The reaction Mo(NMe2)4 → C8H23MoN4* + H* (by C-H scission; Mo(NMe2)4 = tetrakis(dimethylamido)molybdenum) at a full inhibitor layer of aniline (bound by aniline → C6H6N* + ½ H2; 2.7 per nm²) on W(110) (clean surface) (1.48 nm² cell, gas at 10 Pa) was studied in transition-state theory on rev-vdW-DF2//r2SCAN+rVV10 (remark: not checked against measurements; assumes that the H is carried off; the inhibitors move aside, over an unknown barrier; with estimated vibrations), where its log10 of the site-normalised net rate (s⁻¹) at 150 °C, parallel reactions not considered equals -10.0, its log10 of the site-normalised net rate (s⁻¹) at 250 °C, parallel reactions not considered equals -9.3 and its log10 of the site-normalised net rate (s⁻¹) at 350 °C, parallel reactions not considered equals -8.8.
Within rev-vdW-DF2//r2SCAN+rVV10, the reaction BuSH → SBu* + H* (by S-H scission; BuSH = butanethiol) on (-111) facet of monoclinic HfO2 bearing 2.3 terminal and 2.3 bridging hydroxyl (OH) groups per square nanometer (1.31 nm² cell) (remark: not checked against measurements) is found to have a reaction energy from the separated reactants to the adsorbed products of -0.99 eV.
The reaction Mo(CO)6 → Mo(CO)5* + CO* at a full inhibitor layer of butylphosphonic acid (bound by BuPO3H2 → PC4H10O3* + ½ H2; 5.6 per nm²), less one molecule per cell, on clean TiN(100) (1.78 nm² cell, gas at 10 Pa) was studied in transition-state theory on optB88-vdW//r2SCAN+rVV10 (remark: not checked against measurements; a surface atom is drawn up, over an unknown barrier; from a constrained structure, not a true saddle; its electronic state is in doubt; with estimated vibrations), where its log10(k/s⁻¹) from the adsorbed state at 250 °C equals -47.0.
The reaction Co(C5H5)* + H2 → CoH(C5H5)* + H* (with that H on an atom that held the fragment) on methylated amorphous SiO2 (a model of SiOCH), with 2.8 Si-CH3 and 1.4 OH per nm², carrying the product of O-H* + CoCp2 → O-Co(C5H5)* + CpH (1.45 nm² cell, gas at 10 Pa) was studied in transition-state theory on HSE06-D3(BJ)//r2SCAN+rVV10 (remark: not checked against measurements; a spin crossing wasn't calculated; one patch of a glass that a learned potential made; the precursor's own reaction is doubtful; the slab may have a lower form; with estimated vibrations), where its log10(k/s⁻¹) from the adsorbed state at 250 °C equals 6.7.
Within transition-state theory on rev-vdW-DF2//r2SCAN+rVV10, the reaction [C8H17S]* + RuO4 → [C8H17S]ORuO3* at a full inhibitor layer of 1-octanethiol (bound by OctSH → C8H17S* + ½ H2; 6.1 per nm²) on Cu(111) (clean surface) (1.48 nm² cell, gas at 10 Pa) (remark: not checked against measurements; from a constrained structure, not a true saddle; the top may be a constrained point on the way into the layer; with estimated vibrations) is found to have a log10 of the site-normalised net rate (s⁻¹) at 150 °C, parallel reactions not considered of -22.5, a log10 of the site-normalised net rate (s⁻¹) at 250 °C, parallel reactions not considered of -18.1 and a log10 of the site-normalised net rate (s⁻¹) at 350 °C, parallel reactions not considered of -15.0.
The reaction [C2H3O2]* + HfCp2Me2 → Me* + [C2H3O2]Hf(C5H5)2Me* (HfCp2Me2 = bis(cyclopentadienyl)dimethylhafnium) at a full inhibitor layer of acetic acid (bound by AcOH → C2H3O2* + ½ H2; 7.6 per nm²) on Ru(0001) (clean surface) (1.57 nm² cell, gas at 10 Pa) was studied in transition-state theory on rev-vdW-DF2//r2SCAN+rVV10 (remark: not checked against measurements; from a constrained structure, not a true saddle; with estimated vibrations), where its Arrhenius Ea of the reaction from the adsorbed state at 250 °C equals 4.70 eV, its log10(k/s⁻¹) from the adsorbed state at 250 °C equals -34.7 and its base-10 logarithm of the reactive sticking coefficient, 250 °C equals -49.7.